DFT results

With DFT-PBEsol, we obtain for the band of the bend of OH bonded to Si (the 2nd highest in wavenumber of 3 such; one mode per cell) at the reacting site after the step O-H* + Si(nPr)(OMe)3 → O-Si(OMe)3* + C3H8 on α-cristobalite SiO2(101) surface with 4.9 single silanol groups per nm² (1.6 nm² cell) (remark: not checked against measurements; the product may have lower forms; rough, from few k-points) an infrared band strength per cell, summed over the two in-plane axes of 61 km/mol.
With r2SCAN on HSE06 geometries, we obtain for the Ti interstitial in germanium-I (at the measured lattice, charge +1, spin 3/2, about Td symmetry, nucleus: Ge with 4 Ge at 2.45 Å, 6.33 Å from the atom with the most spin, mean of 24 alike) a Voronoi spin population of the atom of 0.005 electrons.
With r2SCAN-D4//ωB97X-D3(BJ), we obtain for the abstraction reaction WO2Cl2 + SiCl3 → WO2Cl + SiCl4 in the gas phase (remark: the same calculation in ωB97M-V missed its lab check on transition metals' reaction enthalpies; strong spin-orbit coupling is left out) a heat of reaction ΔH at 298 K of 10.5 kJ/mol.
Calculations on C_i migration in zircon-type hafnium orthosilicate (path: the lowest for long-range travel along one line, charge +4) with DFT-r2SCAN (remark: a rival form or path lies close; not checked against measurements) yield a volume of migration, defined as +∂Em/∂p of 0.8 Å^3, a dE_m/dε for in-plane biaxial strain, (001) plane (ε > 0 in tension) of -15 meV/%, a minimum strain derivative of the migration barrier over orientations, uniaxial stress along [100] (tensile strain positive) of -104 meV/% and an upper limit over orientations of the slope of hopping barrier versus tensile strain, uniaxial loading along [100] of 90 meV/%.